| Crystal | Space group | System | Method | Theoretical smallest direct gap [eV] | experimental value |
|---|---|---|---|---|---|
| rhombohedral Al2B3N5 | R3m | under uniaxial strain of +1.5% in the [0001] direction | GGA-PBEsol | 3.407 | - |
| InAlN2 | P3m1 | - | HSE06@PBE | 1.244 | Al0.5In0.5N (alloy, wurtzite, P63mc): optical gap 2.56 eV (film, sputtered on sapphire, degenerate n-type 10^20-10^21 cm-3, Burstein-Moss shifted) |
| trigonal InGaP2 | P3m1 | under uniaxial strain of +2% in the [0001] direction | HSE06@PBE | 1.366 | unstrained Ga0.5In0.5P (alloy, F-43m): band gap 1.9 eV (298 K, direct, random alloy (disordered Ga/In)) |
| monoclinic GeSi2N4 | Pm | under uniaxial strain of -2% in the [001] direction | r2SCAN+D3(BJ) | 4.064 | - |
| orthorhombic BaPbZr2O6 | Pmm2 | under uniaxial strain of +1.5% in the [001] direction | rVV10 | 3.447 | - |
| cubic aluminum phosphide | F-43m | lattice parameters set to AlAs values | HSE06@PBE | 3.148 | unstrained AlP (zincblende, F-43m): smallest direct gap 3.63 eV (4 K, optical) |
| tetragonal Pb2HfTiO6 | P4/mmm | - | SCAN | 2.072 | - |
| tetragonal YGe2NbO8 | I-4 | - | HSE06@PBE | 5.052 | - |